compound & space group & functional & calculated band gap [eV] \\
\hline
Fr$_{2}$K$_{2}$OBr$_{2}$ & No. 139 & DFT-LDA & 0.87 \\
Ag$_{2}$InGaO$_{4}$ & No. 58 & B1WC & 1.71 \\
Zn$_{2}$InSb$_{2}$ & No. 164 & r2SCAN meta-GGA & 0.00 \\
Ca2AgZn3 & R-3m & HSE06 hybrid DFT & 0.00 \\
PtCu$_{2}$ & No. 225 & HSE06 hybrid DFT & 0.00 \\
MoCo$_{2}$ & No. 63 & r2SCAN meta-GGA & 0.00 \\
NbCu$_{2}$Al & No. 99 & HSE03 & 0.00 \\
Cu$_{2}$CdGeTe$_{4}$ & No. 121 & HSE06 hybrid DFT & 0.75 \\